Calculated properties

Lu2Si2O7 in P21/c
functional: vdW-DF2
remark: doubtful
harmonic average of the effective mass of holes over crystal directions: 1.958 m_0